First-principles data

crystal & space group & case & method & remark & result \\
\hline
Ti$_{3}$CoPt$_{2}$Ge$_{3}$ & R32 & - & HSE06 hybrid DFT & - & formation energy -0.72 eV/atom \\
Pb$_{4}$CdS$_{3}$Se$_{2}$ & I4mm & +0.75% (110) biaxial strain & WC & doubtful: the gap is so narrow that the bands may be crossed or inverted & calculated smallest direct gap 0.506 eV \\
Ca$_{2}$Sn$_{3}$O$_{8}$ & C2/m & 15 GPa & GLLB-SC & - & calculated smallest direct gap 6.241 eV \\
VTiSiC$_{3}$ & P3m1 & applied [11$\bar{2}$0]–[1$\bar{1}$00] shear of +3.6% & HISS & - & density of states within about 0.2 eV of the Fermi level 0.221 states/eV per atom; energy relative to the unstrained cell 5.705 meV/atom; shear stress 4.496 GPa \\